Simulation summary

compound & symmetry & system & functional & remark & result \\
\hline
β-Si3N4 & P63/m & Ge on Si's site next to Ge on Si's site, net spin 0 μB at charge 0 and 1 μB at charge -1 & HISS & one charge is never the lowest (negative U); the pair isn't bound at some charges; from an extrapolated curve; such values missed their lab check & Franck–Condon relaxation energy in charge state -1 after a vertical transition from charge state 0 1.59 eV; S (q = -1, from the q = 0 geometry) 34 \\
HfO2 & Pca21 & N on O's site, on the O site with 4 Hf neighbours at a mean 2.18 Å, net spin 0 μB at charge +7 and 1 μB at charge +6 & DFT-HSE06 & it has rearranged away from the named sites; a lower electronic state was found; one charge is never the lowest (negative U); an unsure charge correction; a lower structure may be missing; such values missed their lab check & Franck–Condon relaxation energy in charge state +7 after a vertical transition from charge state +6 2.66 eV; Franck–Condon relaxation energy in charge state +6 after a vertical transition from charge state +7 3.79 eV \\
HfZrO4 & Pc & Sb on Hf's site, net spin 1 μB at charge -2 and 0 μB at charge -3, in a metastable form at charge -2 & DFT-HSE06 & one charge is never the lowest (negative U); the same atoms are lower as another defect; such values missed their lab check & Franck–Condon relaxation energy in charge state -2 after a vertical transition from charge state -3 0.98 eV; S (q = -2, from the q = -3 geometry) 44; ħω_eff, charge state q = -2, along the -2/-3 configuration coordinate 17 meV; Franck–Condon relaxation energy in charge state -3 after a vertical transition from charge state -2 1.23 eV; S (q = -3, from the q = -2 geometry) 49; ħω_eff, charge state q = -3, along the -2/-3 configuration coordinate 21 meV \\
zinc-blende GaP & F-43m & Pd on Ga's site, net spin 2 μB at charge +1 and 3 μB at charge 0 & DFT-r2SCAN & the spin is unsure; such values missed their lab check & Franck–Condon relaxation energy in charge state +1 after a vertical transition from charge state 0 0.07 eV; S (q = +1, from the q = 0 geometry) 3.3; ħω_eff, charge state q = +1, along the +1/0 configuration coordinate 16 meV; Franck–Condon relaxation energy in charge state 0 after a vertical transition from charge state +1 0.08 eV; S (q = 0, from the q = +1 geometry) 3.6; ħω_eff, charge state q = 0, along the +1/0 configuration coordinate 18 meV \\
β-Ga2O3 & C2/m & P on O's site, on the O site with 3 Ga neighbours at a mean 1.91 Å, net spin 0 μB at charge +1 and 1 μB at charge 0, in a metastable form at charge +1 & DFT-r2SCAN & a lower electronic state was found; one charge is never the lowest (negative U); such values missed their lab check & Franck–Condon relaxation energy in charge state +1 after a vertical transition from charge state 0 1.92 eV \\
β-SiC & - & point defect F$_\text{C}$, total magnetization (μB): 1 for q = +2, 0 for q = +1 & DFT-HSE06 & such values missed their lab check & Franck–Condon relaxation energy in charge state +2 after a vertical transition from charge state +1 1.09 eV; Franck–Condon relaxation energy in charge state +1 after a vertical transition from charge state +2 0.40 eV \\
α-Al$_2$O$_3$ & R$\bar{3}$c & (v$_\text{O}$ + Ga$_\text{Al}$) complex, μ$_{tot}$(q = +2) = 0 μB, μ$_{tot}$(q = +1) = 1 μB, q = +2 in a metastable atomic configuration & DFT-r2SCAN & one charge is never the lowest (negative U); such values missed their lab check & Franck–Condon relaxation energy in charge state +2 after a vertical transition from charge state +1 1.52 eV; S (q = +2, from the q = +1 geometry) 35; ħω_eff, charge state q = +2, along the +2/+1 configuration coordinate 36 meV; Franck–Condon relaxation energy in charge state +1 after a vertical transition from charge state +2 1.54 eV; S (q = +1, from the q = +2 geometry) 36; ħω_eff, charge state q = +1, along the +2/+1 configuration coordinate 35 meV \\
GaN & - & (N$_\text{i}$ + As$_\text{N}$) complex, μ$_{tot}$(q = +1) = 0 μB, μ$_{tot}$(q = 0) = 1 μB, q = +1 in a metastable atomic configuration & DFT-r2SCAN & the pair isn't bound at some charges; such values missed their lab check & Franck–Condon relaxation energy in charge state +1 after a vertical transition from charge state 0 0.41 eV; S (q = +1, from the q = 0 geometry) 8.1; ħω_eff, charge state q = +1, along the +1/0 configuration coordinate 40 meV; Franck–Condon relaxation energy in charge state 0 after a vertical transition from charge state +1 0.43 eV; S (q = 0, from the q = +1 geometry) 8.4; ħω_eff, charge state q = 0, along the +1/0 configuration coordinate 43 meV \\
cubic Y2O3 & Ia-3 & Bi on Y's site, on the Y site with 6 O neighbours at a mean 2.28 Å, net spin 1 μB at charge -1 and 0 μB at charge -2, in a metastable form at charge -2 & DFT-r2SCAN & one charge is never the lowest (negative U); such values missed their lab check & Franck–Condon relaxation energy in charge state -1 after a vertical transition from charge state -2 1.20 eV; S (q = -1, from the q = -2 geometry) 72; ħω_eff, charge state q = -1, along the -1/-2 configuration coordinate 13 meV; Franck–Condon relaxation energy in charge state -2 after a vertical transition from charge state -1 1.20 eV; S (q = -2, from the q = -1 geometry) 64; ħω_eff, charge state q = -2, along the -1/-2 configuration coordinate 15 meV \\
α-quartz SiO$_2$ & P3$_2$21 & (v$_\text{O}$ + v$_\text{O}$) complex, μ$_{tot}$(q = +3) = 1 μB, μ$_{tot}$(q = +2) = 0 μB, q = +2 in a metastable atomic configuration & DFT-r2SCAN & one charge is never the lowest (negative U); an unsure charge correction; such values missed their lab check & Franck–Condon relaxation energy in charge state +3 after a vertical transition from charge state +2 1.77 eV; Franck–Condon relaxation energy in charge state +2 after a vertical transition from charge state +3 2.67 eV \\
Si & - & (Zn$_\text{Si}$ + Sn$_\text{Si}$) complex, total magnetization (μB): 0 for q = 0, 1 for q = -1 & DFT-HSE06 & such values missed their lab check & Franck–Condon relaxation energy in charge state 0 after a vertical transition from charge state -1 0.10 eV; S (q = 0, from the q = -1 geometry) 4.9; ħω_eff, charge state q = 0, along the 0/-1 configuration coordinate 21 meV; Franck–Condon relaxation energy in charge state -1 after a vertical transition from charge state 0 0.12 eV; S (q = -1, from the q = 0 geometry) 5.0; ħω_eff, charge state q = -1, along the 0/-1 configuration coordinate 23 meV \\
C & Fd-3m & Na on C's site, net spin 1 μB at charge -2 and 0 μB at charge -3 & DFT-r2SCAN & an unsure charge correction; from an extrapolated curve; such values missed their lab check & Franck–Condon relaxation energy in charge state -2 after a vertical transition from charge state -3 0.04 eV; S (q = -2, from the q = -3 geometry) 1.3 \\
bixbyite In2O3 & Ia-3 & Cd on In's site, on the In site with 6 O neighbours at a mean 2.19 Å, net spin 2 μB at charge +1 and 1 μB at charge 0 & DFT-r2SCAN & the same atoms are lower as another defect; from an extrapolated curve; such values missed their lab check & Franck–Condon relaxation energy in charge state +1 after a vertical transition from charge state 0 0.34 eV; S (q = +1, from the q = 0 geometry) 7.2 \\
GaAs & - & (v$_\text{As}$ + O$_\text{As}$) complex, μ$_{tot}$(q = +2) = 0 μB, μ$_{tot}$(q = +1) = 1 μB, q = +2 in a metastable atomic configuration & DD-r2SCAN & one charge is never the lowest (negative U); such values missed their lab check & Franck–Condon relaxation energy in charge state +2 after a vertical transition from charge state +1 0.53 eV; Franck–Condon relaxation energy in charge state +1 after a vertical transition from charge state +2 0.41 eV \\
monoclinic ZrO$_2$ & P2$_1$/c & point defect As$_\text{O}$, O site, CN = 4 (Zr), d$_{avg}$ = 2.21 Å, M = 0 μB (q = +3), 1 μB (q = +2), metastable at q = +2 & HISS & it has rearranged away from the named sites; one charge is never the lowest (negative U); from an extrapolated curve; such values missed their lab check & Franck–Condon relaxation energy in charge state +2 after a vertical transition from charge state +3 0.87 eV; S (q = +2, from the q = +3 geometry) 18 \\
anatase TiO2 & I41/amd & N on O's site, net spin 1 μB at charge +4 and 2 μB at charge +3, in a metastable form at charge +4 & DFT-r2SCAN & it has rearranged away from the named sites; one charge is never the lowest (negative U); from an extrapolated curve; such values missed their lab check & Franck–Condon relaxation energy in charge state +4 after a vertical transition from charge state +3 1.90 eV; Franck–Condon relaxation energy in charge state +3 after a vertical transition from charge state +4 3.05 eV \\
Ge & - & (P$_\text{Ge}$ + As$_\text{Ge}$) complex, μ$_{tot}$(q = +1) = 1 μB, μ$_{tot}$(q = 0) = 0 μB, q = 0 in a metastable atomic configuration & HISS & the pair isn't bound at some charges; such values missed their lab check & Franck–Condon relaxation energy in charge state +1 after a vertical transition from charge state 0 0.20 eV; S (q = +1, from the q = 0 geometry) 12; ħω_eff, charge state q = +1, along the +1/0 configuration coordinate 17 meV; Franck–Condon relaxation energy in charge state 0 after a vertical transition from charge state +1 0.18 eV; S (q = 0, from the q = +1 geometry) 12; ħω_eff, charge state q = 0, along the +1/0 configuration coordinate 16 meV \\
MgO & - & point defect Pb$_\text{Mg}$, total magnetization (μB): 0 for q = +2, 1 for q = +1 & DFT-r2SCAN & such values missed their lab check & Franck–Condon relaxation energy in charge state +2 after a vertical transition from charge state +1 1.30 eV; S (q = +2, from the q = +1 geometry) 16; ħω_eff, charge state q = +2, along the +2/+1 configuration coordinate 78 meV; Franck–Condon relaxation energy in charge state +1 after a vertical transition from charge state +2 1.41 eV; S (q = +1, from the q = +2 geometry) 17; ħω_eff, charge state q = +1, along the +2/+1 configuration coordinate 79 meV \\